Calculated properties

Task: estimate the DFT-PBEsol result for CdHgSSe [P3m1] (remark: doubtful).
Answer: C44 12.29 GPa, Hill-averaged Poisson ratio 0.377, polycrystalline longitudinal elastic wave velocity v_l 3.392 km s⁻¹, transverse elastic wave velocity in the polycrystal 1.506 km s⁻¹ and Debye characteristic temperature from elastic data 168.1 K

Task: estimate the rigid-ion Morse (force field) result for rhombohedral Zn₂SnGeO₆ [R3, No. 146].
Answer: C44 105.8 GPa, Hill-averaged Poisson ratio 0.279, polycrystalline longitudinal elastic wave velocity v_l 7.228 km s⁻¹, transverse elastic wave velocity in the polycrystal 4.003 km s⁻¹ and Debye characteristic temperature from elastic data 611.8 K

Q: What does DFT (LDA) give for rhombohedral ZnGeN₂ [R3m, No. 160]?
A: The C44 is 75.34 GPa.

Task: estimate the SevenNet-0 (machine-learned potential) result for tetragonal KCdBi [P4/nmm, No. 129].
Answer: C44 6.19 GPa, Hill-averaged Poisson ratio 0.296, polycrystalline longitudinal elastic wave velocity v_l 1.957 km s⁻¹, transverse elastic wave velocity in the polycrystal 1.053 km s⁻¹ and Debye characteristic temperature from elastic data 106.0 K